Calculations on Pt2NiGe2 in Amm2 with DFT (PBEsol) yield an average volume per atom of 15.2 Å^3/atom.
Calculations on Nb4CrCN4 in R3m with DFT (PBE) yield a unit-cell parameter a of 3.115 angstrom, a c-axis length of 37.61 angstrom, a mass density of 7.750 g cm⁻³ and an avg. NN distance rNN of 2.165 angstrom.
Calculations on a two-dimensional structure of InGaS2 with PW91 (remark: doubtful) yield an E_vac − E_VBM of 6.45 eV.
Calculations on CSi3 in P-4m2 with DFT (PBE) yield a density of states N(E) averaged over approximately EF ± 0.2 eV of 0.141 states/eV per atom.
With PET-MAD-S 1.6 (machine-learned potential), we obtain for InAsS2 in P-6m2 a wavenumber of the lowest-lying optical phonon at the Brillouin zone centre (negative if imaginary) of -42.09 1/cm.
Calculations on RbBSe3 in P21/c with r2SCAN+D3(BJ) yield a computed minimum vertical band gap of 1.999 eV.
With DFT (PBE), we obtain for a two-dimensional structure of AgBP2S6 (-1.5% equibiaxial in-plane strain) an E_vac − E_VBM of 5.66 eV.
With PBE0@PBE, we obtain for Cs2Au2I3Cl3 in Fmm2 (uniaxial ε_[001] = -3.6%, ε⊥ = 0) a computed electronic band gap of 1.69 eV.